First-principles data

Task: estimate the r2SCAN meta-GGA result for amorphous Co–Hf–Nb–B (58 at.% Co, 10 at.% Hf, 9 at.% Nb and 23 at.% B) (remark: a learned potential made the glass).
Answer: density 9.406 g/cm³, mean bond length 2.488 Å and formation energy -0.127 eV/atom

Task: estimate the r²SCAN+rVV10 result for amorphous Ge–Sb–Te (40 at.% Ge, 22 at.% Sb and 38 at.% Te) (remark: a learned potential made the glass).
Answer: density 5.667 g/cm³, Young's modulus 32.3 GPa, mean coordination 3.08, mean bond length 2.706 Å and formation energy 0.0856 eV/atom

Q: What does r²SCAN+rVV10 give for amorphous SiBMgAlOx (Si:B:Mg:Al = 59:24:9:8) (remark: a learned potential made the glass)?
A: The density is 2.293 g/cm³, the Young's modulus is 63.4 GPa, the mean coordination of the cations is 3.84, the mean bond length is 1.628 Å and the formation energy is -2.88 eV/atom.

Task: estimate the r²SCAN+rVV10 result for amorphous Si-Al-B-O-N (cation ratio Si:Al:B = 65:23:12, N/(N+O) = 0.65) (remark: a learned potential made the glass).
Answer: density 2.863 g/cm³, Young's modulus 186 GPa, mean coordination of the cations 3.96, mean bond length 1.726 Å and formation energy -1.69 eV/atom

Task: estimate the r²SCAN+rVV10 result for amorphous Ge30Sb11S59 (remark: a learned potential made the glass).
Answer: density 3.395 g/cm³, Young's modulus 23.0 GPa, mean coordination 2.69, mean bond length 2.327 Å and formation energy -0.239 eV/atom

Q: What does r2SCAN meta-GGA give for amorphous Fe–Co–Hf–Ta (55 at.% Fe, 23 at.% Co, 11 at.% Hf and 11 at.% Ta) (remark: a learned potential made the glass)?
A: The density is 10.44 g/cm³, the mean coordination is 12.6, the mean bond length is 2.675 Å and the formation energy is 0.0390 eV/atom.

Task: estimate the r²SCAN+rVV10 result for amorphous Si51Al43B6 oxide (remark: a learned potential made the glass).
Answer: density 2.448 g/cm³, Young's modulus 80.4 GPa, mean coordination of the cations 4.01, mean bond length 1.677 Å and formation energy -3.00 eV/atom

Q: What does a learned potential give for amorphous Ga–As–Se (11.5 at.% Ga, 24 at.% As and 64.5 at.% Se)?
A: The density is 4.371 g/cm³, the number density is 34.21 atoms/nm³ and the mean coordination is 2.532.